DFT results

The reaction Si-O + HF → Si-F + H-O of one molecule with one Si-O bond in amorphous SiO2 of ordinary density, built by bond switching (at one 1.62 Å bond picked as typical, with the attacked Si bonded to 4 O, and the leaving O to 2 Si at an angle of 157° to the bond, in the product) was studied in r2SCAN+rVV10 (remark: the glass is a bond-switching model), where its Bader charge on Si at the site of attack equals 3.29 e, its leaving O Bader charge equals -1.46 e, its Bader effective charge of the F atom originating from the molecule equals -0.86 e and its transferred-H Bader charge equals 0.65 e.

Within r2SCAN+rVV10, the reaction Si-O + HCl → Si-Cl + H-O of one molecule with one Si-O bond in organosilicate glass (SiCOH) with CH2 as a quarter of its bridges (modelled as Si32C16O48H32) (at one 1.62 Å bond picked as typical, with the attacked Si bonded to 3 O and 1 C, and the leaving O to 2 Si at an angle of 142° to the bond, with the molecule beside it, before it reacts) (remark: the glass is a bond-switching model) is found to have a Bader charge on Si at the site of attack of 3.17 e, a leaving O Bader charge of -1.64 e, a Bader effective charge of the Cl atom originating from the molecule of -0.46 e and a transferred-H Bader charge of 0.42 e.

Within r2SCAN+rVV10, the reaction Si-N + HCl → Si-Cl + H-N of one molecule with one Si-N bond in amorphous SiOCN with 11 at.% H (Si40O40N18C10H14 model) (at one 1.75 Å bond picked for a low product, with the attacked Si bonded to 2 O and 2 N, and the leaving N to 3 Si at angles of 125° and 126° to the bond, in the product) (remark: the glass is a bond-switching model) is found to have a Bader charge on Si at the site of attack of 3.15 e, a leaving N Bader charge of -1.99 e, a Bader effective charge of the Cl atom originating from the molecule of -0.75 e and a transferred-H Bader charge of 0.46 e.

Within r2SCAN+rVV10, the reaction Si-N + H2O → Si-OH + H-N of one molecule with one Si-N bond in amorphous phase of Hf2Si2O5N2 (at one 1.69 Å bond picked as typical, with the attacked Si bonded to 2 O and 2 N, and the leaving N to 3 Si at angles of 120° and 151° to the bond, at the transition state) (remark: a learned potential made the glass; other bonds change too; the attacked bond doesn't fully break) is found to have a Bader charge on Si at the site of attack of 3.16 e, a leaving N Bader charge of -2.17 e, a Bader effective charge of the O atom originating from the molecule of -1.40 e and a transferred-H Bader charge of 0.53 e.

The reaction Si-CH3 + HF → Si-F + CH4 of one molecule with one Si-CH3 bond in hydrogenated amorphous SiC with 42 atomic percent hydrogen (simulated as Si40C44H60) (at one 1.88 Å bond picked as typical, with the attacked Si bonded to 1 H and 3 C, and the leaving C to 3 H and 1 Si at angles of 109°, 111° and 115° to the bond, before the molecule comes) was studied in r2SCAN+rVV10 (remark: the glass is a bond-switching model), where its Bader charge on Si at the site of attack equals 2.74 e and its leaving C Bader charge equals -0.74 e.

The reaction Si-O + HF → Si-F + H-O of one molecule with one Si-O bond in amorphous phase of Si2N2O (at one 1.63 Å bond picked for a low transition state, with the attacked Si bonded to 3 O and 1 N, and the leaving O to 2 Si at an angle of 122° to the bond, before the molecule comes) was studied in r2SCAN+rVV10 (remark: a learned potential made the glass), where its Bader charge on Si at the site of attack equals 3.19 e and its leaving O Bader charge equals -1.63 e.

Within r2SCAN+rVV10, the reaction Si-O + H2O → Si-OH + H-O of one molecule with one Si-O bond in porous OSG low-k dielectric (SiCOH) with Si:CH3 = 3:2 (represented by Si27C18O45H54) (at one 1.62 Å bond picked as typical, with the attacked Si bonded to 3 O and 1 C, and the leaving O to 2 Si at an angle of 141° to the bond, before the molecule comes) (remark: the glass is a bond-switching model) is found to have a Bader charge on Si at the site of attack of 3.15 e and a leaving O Bader charge of -1.64 e.

The reaction Si-O + H2O → Si-OH + H-O of one molecule with one Si-O bond in amorphous phase of CaMgSi2O6 (product of attack on Si with 5 O ligands, at one bond of length 1.7 Å selected for a low TS, leaving O attached to 2 Si at 126° relative to the bond) was studied in r2SCAN+rVV10 (remark: a learned potential made the glass; other bonds change too), where its Bader charge on Si at the site of attack equals 3.24 e, its leaving O Bader charge equals -1.51 e, its Bader effective charge of the O atom originating from the molecule equals -1.47 e and its transferred-H Bader charge equals 0.67 e.